PBE predicts that La3AlC (Pm-3m) has a lattice constant a of 5.202 Å, a density of 5.374 g/cm³ and a mean distance to the nearest neighbour of 2.817 Å.
AM05 predicts that CsLaTi₂Se₆ (P6̄m2) has a density of states within about 0.2 eV of the Fermi level of 0.367 states/eV per atom.
MACE-MPA-0 (machine-learned potential) gives WMo₅ (C2/m) (biaxially strained by +3% in the (100) plane) an energy relative to the unstrained cell of 34.69 meV/atom and a mean in-plane stress, positive in tension of 11.16 GPa.
PBE predicts that BeCdSi2P4 (I-4) (at 8 GPa) has a change in volume of -7.791 %.